Computed values

According to r2SCAN+rVV10, Sc4ZnC2Bi (P-6m2) (remark: doubtful: it includes the strain energy of another functional's geometry) has an energy of formation of -0.65 eV/atom.

At the r2SCAN meta-GGA level, Ba3Bi2 (P-3m1) shows an energy of formation of -1.14 eV/atom.

According to rMS-RPBEl, Sc2Cu2Sn (Cmmm) (remark: doubtful: it includes the strain energy of another functional's geometry) has an energy of formation of -0.47 eV/atom.

At the HSE06 hybrid DFT level, Ag2GaAlO4 (I-4) shows an energy of formation of -1.65 eV/atom.

At the r2SCAN meta-GGA level, MgScRuIrZn2 (P1) shows an energy of formation of -0.40 eV/atom.

At the DFT (PBEsol) level, RbSnCl3 (rubidium tin trichloride) (P21/m) shows an energy of formation of -1.46 eV/atom.

At the r2SCAN+D3(BJ) level, RuNbO4 (P-421m) shows an energy of formation of -2.12 eV/atom.

At the PET-OMat-S (machine-learned potential) level, Rb2K2Cd2SnSi (Amm2) shows an energy of formation of -0.12 eV/atom.

At the r2SCAN+SOC level, Ta8Ru (I4/mmm) (remark: doubtful: it includes the strain energy of another functional's geometry) shows an energy of formation of -0.15 eV/atom.

According to WC, Mg2TaN3 (C2/m) (remark: doubtful: it includes the strain energy of another functional's geometry) has an energy of formation of -1.24 eV/atom.

According to HSE06+D3(BJ), VSb3Se8 (R-3m) (remark: doubtful: it includes the strain energy of another functional's geometry) has an energy of formation of -0.36 eV/atom.

At the DFT (PBEsol) level, FeIrGa (P-62m) shows an energy of formation of -0.18 eV/atom.